the reaction cyclo[CH(O)CHCHCHCHCH]* + O* → cyclo[CCHCH(O)CHCHCH]* + OH* on Mo(321) was studied in r2SCAN+rVV10//rev-vdW-DF2 (remark: not checked against measurements), where its ΔE of reaction with adsorbates at infinite separation equals 0.73 eV.

Ru(CH$_{2}$CHCHCH$_{2}$)(CO)$_{2}$* → Ru(CH$_{2}$CHCHCH$_{2}$)(CO)* + CO* on Ru(0001) was studied in optB88-vdW//rev-vdW-DF2 (remark: this method puts whole depositions too far uphill), where its ΔE of reaction with adsorbates at infinite separation equals -0.34 eV.

Within HSE06-D3(BJ)//r2SCAN+rVV10, the reaction O-H* + HfCp2Cl2 → O-Hf(C5H5)2Cl* + HCl (HfCp2Cl2 = dichlorobis(cyclopentadienyl)hafnium) on methylated amorphous SiO2 (a model of SiOCH), with 2.8 Si-CH3 and 1.4 OH per nm² (1.45 nm² cell) (remark: not checked against measurements; one patch of a glass that a learned potential made; the slab may have a lower form) is found to have a reaction energy with the products still adsorbed, referenced to the separated reactants of -0.68 eV, a reaction energy from the separated reactants to the separated products of -0.24 eV, an energy of the separated products relative to the separated reactants, with surface annealing of -0.38 eV and an E$_{des}$ of the gaseous product of 0.45 eV.